* hydroxylated monoclinic HfO2(-111), with 2.3 terminal OH and 2.3 bridging OH per nm², surface Hf atom (bonded to 6 O, and to O of the adsorbate; 1.5 Å below the adsorbate-free surface's top heavy atom) beside the adsorbed product of the step O-H* + O-MoO2Cl* → (O)2MoO2* + HCl (earlier: MoO2Cl2 binds at O-H and loses Cl as HCl), coverage 0.76 per nm²: r2SCAN+rVV10 (remark: the product may have lower forms) shortest bond length Hf-O 2.09 Å, longest bond length Hf-O 2.23 Å, bond length Hf-O (to the adsorbate) 2.09 Å